PBEsol predicts that Cu1 Hf2 Ni1 [Amm2, no. 38] ((001)-plane biaxial strain: +0.5%) (remark: doubtful) has a half-trace of the in-plane stress tensor (compression negative) of 1.044 GPa.